DFT results

bare (100)-oriented TiN surface, ordered monolayer of the phosphonic acid C8H19O3P (R-PO(OH)2 → RPO3H* + ½ H2, R = octyl), 3.74 molecules/nm², 1 per cell / optB88-vdW on rev-vdW-DF2 geometries (remark: not checked against measurements) / energy change per molecule on reaction of the gas with the uncoated surface (negative if energy is released) -4.10 eV
m-ZrO2(-111) fluorinated to 18.0 F per nm², ligand transfer F* + SiHCl(CH3)2 → Cl* + SiHF(CH3)2, which hands Cl to a top Zr atom (originally bonded to 5 F and 3 O), cell area 1.33 nm² / HSE06-D3(BJ)//r2SCAN+rVV10 (remark: not checked against measurements; the starting site has a lower form; the surface is metastable, as it has a lower form) / pre-reaction adsorption energy, negative for a bound state -0.78 eV / ΔE from separated reactants to adsorbed products, prior to desorption 0.26 eV